[r2SCAN+rVV10] Cs8Cd9Te15 (Cm): ΔEf = -0.8 eV atom⁻¹
[DD-r2SCANH with spin-orbit coupling] InPSe2S2 (C2/m): computed band gap = 2.1 eV